Computed values

We ran DFT-HSE06 on C21H17AsO (space group P21) and found that its calculated direct band gap is 3.27 eV and its calculated band gap in the presence of spin-orbit coupling is 3.23 eV.

We ran DFT-HSE06 on rhombohedral PbEu2I6 (space group R-3m) and found that its calculated direct band gap is 2.25 eV.

We ran DFT-HSE06 on orthorhombic Tl2RuBrCl5 (space group Fmm2) and found that its calculated direct band gap is 1.49 eV.

When Rb6NiSi2O8 (space group P-1) is calculated with r²SCAN+U, the calculated direct band gap is 2.85 eV.

When monoclinic RbPuGeS3 (space group P2_1/m) is calculated with DFT-HSE06, the calculated direct band gap is 1.49 eV.

We ran DFT-HSE06 on monoclinic Ba2PuO6 (space group C2/m) and found that its calculated direct band gap is 0.94 eV.

We ran DFT-HSE06 on triclinic NaPH (space group P1) and found that its calculated direct band gap is 2.88 eV and its calculated band gap in the presence of spin-orbit coupling is 2.81 eV.

We ran DFT-HSE06 on ScSbO4 (space group P21/c) and found that its calculated direct band gap is 4.09 eV, its calculated band gap in the presence of spin-orbit coupling is 4.09 eV and its calculated direct gap Eg,dir with spin-orbit coupling included is 4.09 eV.

We ran DFT-HSE06 on triclinic C9H11N3O2S (space group P-1) and found that its calculated direct band gap is 3.31 eV and its calculated band gap in the presence of spin-orbit coupling is 3.27 eV.

When C14H20CuN4O12Zn (space group P-1) is calculated with DFT-HSE06, the calculated direct band gap is 2.67 eV.

We ran DFT-HSE06 on orthorhombic SrC2 (space group Immm) and found that its calculated direct band gap is 4.17 eV and its calculated band gap in the presence of spin-orbit coupling is 3.92 eV.

We ran DFT-HSE06 on monoclinic NaPdZr2F11 (space group C2/m) and found that its calculated direct band gap is 4.46 eV.